Pd5Al [P4/mmm] by EAM (force field) (remark: doubtful: it relaxed to a cell whose proportions differ from the given one's by over 8%) → volume 15.0 Å³/atom
TiFe2Al [P4/mmm], -1.5% biaxial strain in the (100) plane by DFT-PBEsol → volume 11.8 Å³/atom
WSn3S4Se4 [Pm] by r²SCAN+rVV10 → formation energy -0.46 eV/atom
Co3Ni [I4/mmm], +2% uniaxial strain along [110] by DFT (LDA) → density of states within about 0.2 eV of the Fermi level 1.111 states/eV per atom, spin polarisation near the Fermi level -68.61 %, largest spin moment on one atom 1.609 μB
HfZr2Ni4As4 [Pm], on the lattice of HfZr2Pd4As4 by DFT (LDA) → density of states within about 0.4 eV of the Fermi level 0.475 states/eV per atom
RbNaZnO2 [C2/c] by hybrid DFT (HSE06) → mean distance from the O site to its 2 nearest neighbours 2.019 Å
Cd3Hg5O8 [P1], at 2 GPa by evGW0@PBEsol → calculated band gap 1.39 eV
PbCd3S4 [Pm] by TM (remark: doubtful: it relaxed to a cell whose proportions differ from the given one's by over 8%) → electron effective mass 0.37 m_e
Mg5CoNi2O8 [P4/mmm] by DFT (r2SCAN) (remark: not the ground state) → magnetic moment 0.44 μB/atom
Ta2Co [I4/mcm] by SevenNet-0 (machine-learned potential) → shear modulus (Hill average) 38.52 GPa, Young's modulus (Hill average) 109.5 GPa, elastic constant C11 274.8 GPa, elastic constant C12 214.9 GPa, elastic constant C13 201.6 GPa, elastic constant C33 309.1 GPa
HgCd2S2Se [R3m] by Stillinger-Weber (force field) → bulk modulus 59 GPa
Sc4RhAu2Ga [R-3m], at 3 GPa by vdW-DF3-opt1 → density of states within about 0.2 eV of the Fermi level 0.655 states/eV per atom
Hg2MnPN4 [Fmm2] by DFT-PBEsol → transverse speed of sound in a polycrystal 2.413 km/s, elastic Debye temperature 346.8 K
Yb2CN2O2 [P-3m1] by revPBE0 (remark: 4f levels left out) → calculated smallest direct gap 6.223 eV
Co5Pd2 [Immm], spins ferromagnetic by DFT (LDA) → magnetic moment 1.26 μB/atom
Sc6Sn2O [P-3m1] by SevenNet-0 (machine-learned potential) → bulk modulus 89 GPa
BaVF6 [R-3m] by DFT (LDA) → magnetic moment 0.12 μB/atom
PbSn2CdS4 [P2/m] by hybrid DFT (HSE06) → calculated band gap 0.00 eV
1T-PtSe2 [P-3m1], +0.5% uniaxial strain along [11-20] by r²SCAN+D3(BJ) → density of states within about 0.2 eV of the Fermi level 0.166 states/eV per atom, mean Fermi velocity 3.480 10⁵ m/s, energy relative to the unstrained cell 0.249 meV/atom, uniaxial stress, positive in tension 0.622 GPa
Ag7Al [Fmmm] by optB88-vdW → density of states within about 0.2 eV of the Fermi level 0.279 states/eV per atom
alpha-Fe2O3, at 10 GPa by r²SCAN+rVV10 (remark: doubtful: the run may have ended in a false, metastable or unconverged electronic or spin state) → density of states within about 0.2 eV of the Fermi level 0.925 states/eV per atom, spin polarisation near the Fermi level -33.58 %, largest spin moment on one atom 3.023 μB [experiment: Fe2O3 (α, corundum, R-3c) at ambient pressure: ordered moment 5 μB (for Fe, approximate, neutron diffraction)]
Pt3Ag5 [Cmmm] by PET-MAD-S 1.6 (machine-learned potential) (remark: without LO-TO splitting) → highest zone-center phonon 181 cm-1
CeIr3B [Pm-3m], -0.8% biaxial strain in the (001) plane by DFT-PBEsol → magnetic moment 0.02 μB/atom
MgCd2SSe2 [Imm2] by MACE-MPA-0 (machine-learned potential) → shear modulus (Hill average) 14.67 GPa, Young's modulus (Hill average) 39.63 GPa, Poisson's ratio (Hill average) 0.351, longitudinal speed of sound in a polycrystal 3.822 km/s, transverse speed of sound in a polycrystal 1.832 km/s, elastic Debye temperature 202.4 K